Calculated properties

With PBE+D3, we obtain for a neutral missing In atom (site 2 of 4) in In2AlN3 (P3m1, No. 156) (36-atom supercell, referenced to the pure elements) (remark: doubtful: it includes the strain energy of another functional's geometry) a formation energy of 6.2 eV.

Calculations on a neutral Ta-on-Ge antisite defect in LiGeTaO5 (C2/c, No. 15) (32-atom supercell, referenced to the pure elements) with DFT-PBEsol (remark: doubtful) yield a formation energy of -1.3 eV.

Calculations on a neutral missing Si atom in pyrite-type SiAs2 (supercell of 24 atoms, under arsenic-rich conditions) with DFT-r2SCAN (remark: doubtful: it includes the strain energy of another functional's geometry) yield a formation energy of 2.1 eV.

Calculations on the neutral Li interstitial in Mo4S4SeTe3 (P3m1, No. 156) (36-atom supercell, referenced to the pure elements) with DFT (LDA) (remark: doubtful: it includes the strain energy of another functional's geometry) yield a formation energy of -1.4 eV.

Calculations on a neutral Pt-on-Si antisite (next to 6 Ni, 2 Pd and 1 Pt) in PtPd2Ni3Si3 (Amm2) (36-atom cell, from the pure elements) with MACE-MPA-0 (machine-learned potential) yield a formation energy of 2.9 eV.

Calculations on a neutral C-on-Nb antisite defect in TaNb2C3 (I4/mmm, No. 139) (30-atom supercell, referenced to the pure elements) with DFT-PBE yield a formation energy of 7.6 eV.

Calculations on the neutral B interstitial in rhombohedral Sb (R-3m, No. 166) (32-atom supercell, referenced to the pure elements) with PBE+D4 (remark: doubtful: it includes the strain energy of another functional's geometry) yield a formation energy of 2.7 eV.

Calculations on a neutral W vacancy in WGeSi (I4mm) (27-atom cell, from the pure elements) with MS2 (remark: doubtful: it includes the strain energy of another functional's geometry) yield a formation energy of 2.5 eV.